{"compound": "WMoTe4", "space_group": "P-6m2", "system": "neutral W vacancy, 24-atom cell, from the pure elements", "method": "DFT (LDA)", "remark": "doubtful: it includes the strain energy of another functional's geometry", "defect formation enthalpy ΔHf [eV]": 2.3}
{"compound": "LiC12", "space_group": "No. 191", "system": "atomically thin sheet, number of layers: 1", "method": "PBE+D4", "remark": "doubtful: it includes the strain energy of another functional's geometry", "formation energy from the elements [eV/atom]": 0.0}
{"compound": "InAl5As6", "space_group": "No. 156", "system": "neutral In-on-Al antisite defect (InAl) (site 4 of 5), supercell size: 48 atoms, reference: pure elements", "method": "SevenNet-0+D3(BJ) (machine-learned potential)", "defect formation enthalpy ΔHf [eV]": 0.5}
{"compound": "ordered Ba0.5Sr0.5Pd2As2", "space_group": "No. 12", "system": "neutral missing As atom (VAs) (site 1 of 2), 30 atoms/cell", "method": "DFT (r2SCAN)", "electronic density of states near the Fermi level (within about 0.4 eV) [states/eV per atom]": 0.443}
{"compound": "Ru2IrNiSi8", "space_group": "No. 10", "method": "PET-OMat-S (machine-learned potential)", "formation energy from the elements [eV/atom]": -0.4}
{"compound": "SrCu2Sb2(110)", "space_group": "No. 129", "system": "9.0 Å thick layer", "method": "DFT (r2SCAN)", "WF [eV]": 4.1}
{"compound": "TiO2", "system": "(001) film, about 14 Å thick", "method": "hybrid DFT (HSE06)", "VBM depth below vacuum [eV]": 7.6}
{"compound": "In2Al3Sb5", "space_group": "P1", "method": "HSEsol", "calculated largest gap near EF [eV]": 0.970, "calculated gap between the highest occupied and lowest unoccupied levels [eV]": 0.970}
{"compound": "W4S3Se4Te", "space_group": "P3m1", "system": "As substituting for Se (site 3 of 4), 1 in 12", "method": "r2SCAN+D3(BJ)", "unit-cell edge length a [Å]": 3.278, "unit-cell parameter c [Å]": 25.82, "average nearest-neighbor distance at the 3-coordinate dopant site [Å]": 2.523, "atomic volume change ΔΩ/Ω0 [%]": -0.254}
{"compound": "GeSiO4", "space_group": "P21/c", "method": "DFT (PBE)", "arithmetic mean of the Voigt and Reuss shear moduli [GPa]": 156.7, "VRH-averaged elastic modulus E [GPa]": 384.2}
{"compound": "Sn4S5Se3", "space_group": "Cm", "method": "SevenNet-l3i5 (machine-learned potential)", "volume per atom [Å³/atom]": 26}
{"compound": "CuAl2-type diiron boride(101)", "system": "6.4 Å thick layer", "method": "DFT (PBEsol)", "γ_surf [J/m2]": 3.1}